According to PBE, Ga1 O3 Sc1 (space group C2/m) has a mean distance between the scandium site and the 6 closest atoms of 2.149 angstrom.